Ti2CrRh2CoAl2 (P-4m2); PBEsol (remark: doubtful: the average over energy may be far from the value at the Fermi level itself, and can even change the other way); spin polarisation near the Fermi level: -68.03 %
Mg2 Ni9 Zr1 (R$\bar{3}$m), Ta$_{\mathrm{Zr}}$, 1 out of 4; PBEsol (remark: doubtful); spin polarisation near the Fermi level: -8.21 %; net spin moment of the cell: 4.307 μB; largest spin moment on one atom: 0.145 μB